Computed values

When B11 TiAu (P4/nmm) (+1.6% uniaxial strain along [001]) is calculated with vdW-DF, the DOS near E_F (about ±0.2 eV) is 0.544 states/eV per atom and the average Fermi velocity is 4.006 10⁵ m/s. We ran r2SCAN on GaMnIr2 (P4/mmm) and found that its DOS near E_F (about ±0.2 eV) is 0.496 states/eV per atom, its average Fermi velocity is 3.369 10⁵ m/s, its spin polarisation in the vicinity of the Fermi level is 77.10 %, its polycrystalline shear modulus in the Voigt-Reuss-Hill approximation is 89.42 GPa, its E_VRH is 238.6 GPa and its elastic tensor component C11 is 388.0 GPa. We ran rMS-RPBEl on MnP2Se2 (P-3m1) and found that its DOS near E_F (about ±0.2 eV) is 0.506 states/eV per atom and its maximum site-projected spin moment is 2.462 Bohr magnetons. When Cd3PbTe4 (Pm-3m) (lattice parameters set to Hg3PbTe4 values) is calculated with SCAN, the DOS near E_F (about ±0.2 eV) is 0.242 states/eV per atom. We ran r2SCAN on AlSb (Cmcm) (remark: doubtful: it relaxed to a cell whose proportions differ from the given one's by over 8%) and found that its DOS near E_F (about ±0.2 eV) is 0.378 states/eV per atom, its average Fermi velocity is 7.574 10⁵ m/s and its total-energy difference E − E_Cm is -148.9 meV/atom. When V2PdAg (P4/mmm) is calculated with r2SCAN, the DOS near E_F (about ±0.2 eV) is 0.941 states/eV per atom, the average Fermi velocity is 3.029 10⁵ m/s, the polycrystalline shear modulus in the Voigt-Reuss-Hill approximation is 76.27 GPa, the E_VRH is 201.2 GPa, the elastic tensor component C11 is 238.8 GPa and the elastic tensor component C12 is 193.8 GPa. We ran PBEsol on NbAu2 (P6/mmm) (-4.5% isotropic strain within the (11-20) plane) and found that its DOS near E_F (about ±0.2 eV) is 0.312 states/eV per atom, its energy relative to the unstrained structure is 100.6 meV/atom and its direction-averaged in-plane stress σ_ip (positive for tension) is -23.93 GPa. We ran PBEsol on V5Te4 (I4/m) and found that its DOS near E_F (about ±0.2 eV) is 0.685 states/eV per atom, its spin polarisation in the vicinity of the Fermi level is -3.15 % and its maximum site-projected spin moment is 0.102 Bohr magnetons.